| formula | case | theory | remark | result |
|---|---|---|---|---|
| gas-phase formation of RuH$_{2}$F$_{3}$ and AlH$_{2}$F from RuHF$_{4}$ and AlH$_{3}$ via ligand exchange | - | ωB97M-V//ωB97X-D3(BJ) | not checked against measurements; a species has a lower, rearranged form; a species is a high-lying doublet, not what would really form | reaction enthalpy at 298 K -102.2 kJ/mol; Gibbs energy of reaction at 100 °C and 1 bar -110.7 kJ/mol; Gibbs energy of reaction at 200 °C and 1 bar -112.8 kJ/mol; Gibbs energy of reaction at 300 °C and 1 bar -114.8 kJ/mol; Gibbs energy of reaction at 400 °C and 1 bar -116.8 kJ/mol |
| gas-phase formation of Ta(CH$_{3}$)F$_{4}$ and In(CH$_{3}$)$_{2}$F from TaF$_{5}$ and In(CH$_{3}$)$_{3}$ via ligand exchange | - | PBE0-D3(BJ)//ωB97X-D3(BJ) | not checked against measurements | reaction enthalpy at 298 K 43.6 kJ/mol |
| gas-phase formation of Zr(CH$_{3}$)$_{3}$F and Al(CH$_{3}$)$_{2}$F from Zr(CH$_{3}$)$_{2}$F$_{2}$ and Al(CH$_{3}$)$_{3}$ via ligand exchange | - | CCSD(T)//ωB97X-D3(BJ) | not checked against measurements | reaction enthalpy at 298 K 30.6 kJ/mol |
| the gas-phase protolysis Sn(CH3O)3Cl + CH3OH → Sn(CH3O)4 + HCl | - | r2SCAN-D4//ωB97X-D3(BJ) | - | reaction enthalpy at 298 K 65.3 kJ/mol |
| gas-phase ligand exchange TiCpCl3 + Al(CH3)3 → Ti(CH3)Cl3 + Al(CH3)2Cp | - | r2SCAN-D4//ωB97X-D3(BJ) | not checked against measurements | reaction enthalpy at 298 K 92.3 kJ/mol |
| the gas-phase protolysis Nb(OH)Cl4 + H2O → Nb(OH)2Cl3 + HCl | - | PW6B95-D3(BJ)//ωB97X-D3(BJ) | the same calculation in ωB97M-V missed its lab check on transition metals' reaction enthalpies | reaction enthalpy at 298 K -1.5 kJ/mol |
| gas-phase reaction WO(CH$_{3}$O)$_{3}$Cl + CH$_{3}$OH → WO(CH$_{3}$O)$_{4}$ + HCl | - | r2SCAN-D4//ωB97X-D3(BJ) | the same calculation in ωB97M-V missed its lab check on transition metals' reaction enthalpies | reaction enthalpy at 298 K 20.7 kJ/mol |
| gas-phase oxidative addition Ru(cymene) + HF → RuH(cymene)F | cymene: p-cymene | PBE0-D3(BJ)//ωB97X-D3(BJ) (ωB97X-V for some structures) | the same calculation in ωB97M-V missed its lab check on transition metals' reaction enthalpies | reaction enthalpy at 298 K -168.7 kJ/mol |
| the gas-phase abstraction In(CH3)3 + O → In(CH2)(CH3)2 + OH | - | ωB97M-V//ωB97X-D3(BJ) | - | reaction enthalpy at 298 K -10.9 kJ/mol; Gibbs energy of reaction at 100 °C and 1 bar -21.8 kJ/mol; Gibbs energy of reaction at 200 °C and 1 bar -25.4 kJ/mol; Gibbs energy of reaction at 300 °C and 1 bar -29.1 kJ/mol; Gibbs energy of reaction at 400 °C and 1 bar -32.9 kJ/mol |
| the gas-phase protolysis BCl2NH2 + NH3 → BCl(NH2)2 + HCl | - | ωB97M-V//ωB97X-D3(BJ) | - | reaction enthalpy at 298 K -17.0 kJ/mol; Gibbs energy of reaction at 100 °C and 1 bar -15.5 kJ/mol; Gibbs energy of reaction at 200 °C and 1 bar -15.3 kJ/mol; Gibbs energy of reaction at 300 °C and 1 bar -15.3 kJ/mol; Gibbs energy of reaction at 400 °C and 1 bar -15.5 kJ/mol |
| gas-phase reaction SiHCl$_{2}$NH$_{2}$ + NH$_{3}$ → SiCl$_{2}$(NH$_{2}$)$_{2}$ + H$_{2}$ | - | CCSD(T)//ωB97X-D3(BJ) | - | reaction enthalpy at 298 K -67.4 kJ/mol |
| gas-phase formation of SiI$_{2}$(CH$_{2}$CH$_{3}$)$_{2}$ and ZnH(C$_{2}$H$_{5}$) from SiHI$_{2}$CH$_{2}$CH$_{3}$ and Zn(C$_{2}$H$_{5}$)$_{2}$ via ligand exchange | - | ωB97M-V//ωB97X-D3(BJ) | not checked against measurements | reaction enthalpy at 298 K -46.4 kJ/mol; Gibbs energy of reaction at 100 °C and 1 bar -37.6 kJ/mol; Gibbs energy of reaction at 200 °C and 1 bar -35.7 kJ/mol; Gibbs energy of reaction at 300 °C and 1 bar -33.9 kJ/mol; Gibbs energy of reaction at 400 °C and 1 bar -32.2 kJ/mol |